PBEsol on r²SCAN+rVV10 geometries predicts that an isolated slab with 8 metal-atom layers built from bulk P42/nmc HfO2 in the (112) orientation (indexing cell 3.6 Å × 3.6 Å × 5.2 Å, NH3 uptake of 1 per 36 Å² per side) (remark: not checked against measurements; it may have no barrier to the lower form; sensitive to the arrangement of H; only metastable) has a magnitude of the difference between its faces' vacuum levels of 0.09 eV.
rev-vdW-DF2 on r²SCAN+rVV10 geometries predicts that the reaction Si-O + H2 → Si-H + H-O of one molecule with one Si-O bond in reduced-density amorphous SiO2 (one bond chosen as representative, 1.62 Å long, coordination 4 O at the attacked Si and 2 Si at the leaving O, angle at that O 129°) (remark: the same calculation in r2SCAN+rVV10 missed its lab check on reaction energies; the glass is a bond-switching model) has a reaction energy (from the free gas and the empty glass, negative if favourable) of 1.55 eV.
PBEsol+SOC + Landauer transport gives B at the Σ5 (310)[001] symmetric tilt boundary in body-centred cubic W (interstitial solute, 6.3×10¹⁴ atoms/cm²) (remark: the same calculation in r2SCAN missed its lab check on pure metals' clean boundaries; the solute changed the boundary's structure; may not be converged) a specific resistance added to the clean boundary's of 1 fΩ m², a specific resistance of 2.24 fΩ m², a mean electron reflection probability of 64.4 % and a Landauer conductance per area of 0.2870 ×10¹⁵ S/m².
r²SCAN gives Na migration by the vacancy mechanism in HfB2 (space group P6/mmm) (on Hf's site, paired with a vacancy of Hf) a Bader charge of Na (in the lowest state) of 0.79 e, a magnetic moment of Na (in the lowest state) of 0 μB, a relaxation volume (in the lowest state) of -1.6 Å³, a shortest Na-B distance (in the lowest state) of 2.51 Å and a shortest Na-Hf distance (in the lowest state) of 3.12 Å.
GGA-PBEsol predicts that the band of the Hf-N stretch of N bonded to two C and Hf (one mode per cell) at the reacting site before the step N-Hf(NH2)(NEtMe)2* + NH3 → N-Hf(NH2)2(NEtMe)* + HNEtMe (earlier: Hf(NEtMe)4 binds at N-H and loses NEtMe as HNEtMe, then NH3 replaces the grafted group's NEtMe with NH2, releasing HNEtMe) on β-Si3N4(0001) with 6.0 NH2/nm² and 6.0 NH/nm² (supercell cross-section 1.5 nm²) has a mean length of the stretching bonds of 2.063 Å.
GGA-PBEsol gives Ruddlesden-Popper Sr4Ti3O10 with Sr-site Pb substitution (x = 4/2 per formula unit) (lowest-energy arrangement found, stress-free, space group P1, axes of the ideal Ruddlesden-Popper cell with a ≤ b, single domain at 0 K, clamped strain) (remark: the same calculation in r2SCAN+rVV10 missed its lab check; the cell is polar, so this may be a frozen ferroelectric's response) a lowest principal static permittivity of 41.0, a middle principal static permittivity of 150 and a highest principal static permittivity of 160.
r²SCAN predicts that He_{i} in Ta (space group P42/mnm) (ground-state configuration, He adjacent to 4 Ta) has a shortest He-Ta distance of 1.97 Å and a distance of He from the nearest ideal Ta site of 1.79 Å.
r²SCAN-D4/SMD//B3LYP-D4 predicts that the aqueous cleavage of the In-N bond of In(OH)2(H2O)-NH2 (a cluster model of InN) by OH⁻ (3 further explicit waters, etchant at 1 mol/L, hydrolysis) (remark: this method missed its lab check; includes the metal's uptake of water; the metal may hold too few waters) has a Gibbs energy of the product complex relative to the separated reactants (25 °C) of -9.1 kJ/mol.
LAK on r²SCAN geometries gives InN (P63mc) with Se on 6.25% of the N sites (2.0×10²¹ cm⁻³) (periodic array of neutral dopants, at the undoped r2SCAN lattice, no spin-orbit coupling) (remark: not checked against measurements) a shift of the valence band edge on doping (aligned at the host's cores) of -0.064 eV, a spectral weight kept by the valence band edge of 93 %, a share of the valence band edge on Se of 2.8 %, a shift of the conduction band edge on doping (aligned at the host's cores) of -0.054 eV, a spectral weight kept by the conduction band edge of 94 % and a share of the conduction band edge on Se of 1.4 %.
HISS gives fluorine incorporated in place of oxygen in the amorphous InGaZnO4 network (3-fold O site, pre-defect distances 1.84/1.88 Å to Ga and 2.03 Å to Zn) (remark: a learned potential made the glass; not checked against measurements; one site in one model; includes a lasting rearrangement of the glass) a Fermi level, counted upwards from the conduction band minimum, at which the ion takes two electrons and parts into a neutral O vacancy and a distant ion (charge +1) of 0.07 eV.
PW6B95-D3(BJ)//ωB97X-D3(BJ) gives the gas-phase protolysis Ta((CH3)3CN)(N(CH3)2)3 + HI → Ta((CH3)3CN)(N(CH3)2)2I + HN(CH3)2 (remark: the same calculation in ωB97M-V missed its lab check on transition metals' reaction enthalpies) a reaction enthalpy at 298 K of -91.4 kJ/mol.
detailed balance with unit sticking on r²SCAN+rVV10//rev-vdW-DF2 predicts that cyclo[C(CH3)(SiCl3)CHCHCHCH](ads) on HfSi(210) (Si-terminated, axis convention b < c < a) (remark: the same calculation in rev-vdW-DF2 missed its lab check on binding energies) has a log10 of the desorption rate constant in s⁻¹ (200 °C) of 5.6, a log10 of the desorption rate constant in s⁻¹ (300 °C) of 7.9 and a log10 of the desorption rate constant in s⁻¹ (400 °C) of 9.5.
HSE06 on r²SCAN geometries predicts that an In atom (bonded to 5 O; 2.76 Å from the defect) at interstitial H (charge +1; as a hydroxyl; nearest metals In at 2.7 Å, In at 2.8 Å, Zn at 2.8 Å, Zn at 2.8 Å and Ga at 3.1 Å) in amorphous In-Ga-Zn oxide (In:Ga:Zn = 2:1:3) (remark: such values missed their lab check, which had only other elements; a learned potential made the glass; includes a lasting rearrangement of the glass) has a quadrupole coupling C_Q of ¹¹⁵In of -173 MHz.
r²SCAN+rVV10 predicts that a two-layer stack of CdI2-type ZnCl2 atop PtS2 in antiparallel AbC BaC order (site order bottom to top, uppercase = anion, coherently strained layers) (remark: not checked against measurements) has an energy relative to AbC AcB stacking of -0.85 meV per unit cell, an interlayer spacing between the facing atomic planes of 3.115 Å, an electrostatic potential step (vacuum above minus below) of 122.2 mV, an interlayer breathing mode of rigid layers of 32.5 cm-1 and an electron transfer from the lower layer to the upper of -3.15 ×10¹² cm⁻².
PBEsol on r²SCAN geometries gives Be_{Ru} in RuSi (space group Pm-3m) (remark: not checked against measurements) a solution energy (against bulk Be and bulk Ru) of 2.76 eV.
ωB97M-V//r²SCAN+rVV10 predicts that the ligand transfer F* + TiCl4 → Cl* + TiFCl3, which hands Cl to a top Hf atom (originally bonded to 6 F) on non-crystalline HfF4 (1.39 nm^2 surface supercell) (remark: r2SCAN+rVV10 missed its lab check on barriers; a higher saddle may lie on the way; a lower path may exist; a more strongly bound state lies off this path; one site of one small amorphous model) has an overall barrier (largest rise from any state to a later one, desorption included) of 0.82 eV.
LC-ωPBE-D3(BJ)/SMD//B3LYP-D4 gives the edge-site SiH(OH)-Si bond of a Si10 cluster model of H-terminated Si(100), oxidized in water by a H2O2 + HF mixture (stepwise oxidation by 1 molar preassociated etchant with 3 added explicit waters) (remark: this method missed its lab check; the change with temperature is unreliable) a log10 of the Eyring rate per bond in s⁻¹ (80 °C, 1 mol/L of preassociated etchant) of -2.2.
r²SCAN gives Ti interstitial in a-Ta4N5 (relaxed from the largest voids, site-averaged) (remark: this method missed its lab check; a learned potential made the glass; some hops end in hardly any well; an estimate, as the glass settled further at some sites; single hops understate the barrier to diffusion) a solution energy at the easiest hop's saddle (against bulk Ti) of 0.18 eV.
PW6B95-D3(BJ)//ωB97X-D3(BJ) predicts that the gas-phase reaction of platinum acetylacetonate, Pt(acac)2, with NH2 to form Pt(CH3C(O)CHC(CH2)O)(acac) and NH3 (acac: acetylacetonate) (remark: the same calculation in ωB97M-V missed its lab check on transition metals' reaction enthalpies) has a reaction enthalpy at 298 K of -57.7 kJ/mol.
harmonic transition-state theory on rev-vdW-DF2 gives the reaction Ni(iPr-amd)* + H* → Ni* + HiPr-amd* on Al-terminated NiAl(100) (HiPr-amd: N,N'-diisopropylacetamidine, iPr-amd: N,N'-diisopropylacetamidinate) (remark: this method missed its lab check on barriers) a log10 of the forward rate constant in s⁻¹ (200 °C, per site at unit coverages) of -1.3, a log10 of the forward rate constant in s⁻¹ (300 °C, per site at unit coverages) of 1.3, a log10 of the forward rate constant in s⁻¹ (400 °C, per site at unit coverages) of 3.1 and a log10 of the backward rate constant in s⁻¹ (300 °C, per site at unit coverages) of 4.9.
PBEsol on HSE06 geometries predicts that a Ga dangling bond (backed by two As and one O) (charge -1; 0.2 Å into the GaAs from the interface; nearest its centre are Ga at 0.0 Å, O at 2.3 Å and As at 2.6 Å) in a stack of Ga-terminated GaAs(001) capped with Al2O3 (remark: atoms' shifts narrowly missed their lab check; one small model of the interface; includes a wider rearrangement of the stack) has an initial-state Al 2p binding-energy shift caused by the defect (one atom 3.3 Å from the defect's centre) of -0.42 eV, an initial-state O 1s binding-energy shift caused by the defect (one atom 3.3 Å from the defect's centre) of -0.08 eV, an initial-state O 1s binding-energy shift caused by the defect (one atom 3.4 Å from the defect's centre) of -0.52 eV, an initial-state O 1s binding-energy shift caused by the defect (one atom 3.6 Å from the defect's centre) of 0.12 eV, an initial-state Al 2p binding-energy shift caused by the defect (one atom 3.7 Å from the defect's centre) of -0.02 eV and an initial-state Ga 2p binding-energy shift caused by the defect (mean over 2 atoms 3.8 Å from the defect's centre) of -0.47 eV.
rev-vdW-DF2 gives subsurface interstitial F under the Cu(111) surface (the most weakly bound atom of an adsorbed layer of 5.9 F atoms/nm² (3 per cell), with the others left on the surface, most stable site 2.15 to 4.3 Å deep) (remark: a host atom moved far off its site; metastable, as a structure with a displaced host atom lies lower) a vibrational frequency of F in the fixed host (lowest of three modes) of 191 cm⁻¹, a vibrational frequency of F in the fixed host (middle of three modes) of 197 cm⁻¹ and a vibrational frequency of F in the fixed host (highest of three modes) of 326 cm⁻¹.
r²SCAN+rVV10 with HSE06 band edges predicts that Fe_{i} in ordered AlSb0.5As0.5 (space group P-4m2) (atomically ordered alloy) (remark: a lower state may be missing; spin-orbit coupling matters here, and is left out; less sure for a partly filled d or f shell) has a transition level above valence band (+1/0) of 1.12 eV and a transition level below conduction band (+1/0) of 0.21 eV.
DD-r²SCAN gives Tc on Ti's site in rutile TiO2 (space group P42/mnm) (net spin 2 μB at charge +1 and 3 μB at charge 0) (remark: depends on the cell's size) a mass-weighted displacement ΔQ between the charge states (+1/0) of 3.31 amu^½ Å and a largest displacement of an atom between the charge states (+1/0) of 0.14 Å.